DFT results

DFT-HSE06 predicts that chalcopyrite CuBSe$_2$ has a calculated smallest direct gap of 2.38 eV, a calculated fundamental gap including spin–orbit effects of 2.34 eV, a density of 5.68 g/cm³ and an energy above the lowest-energy combination of other phases of -8 meV atom⁻¹.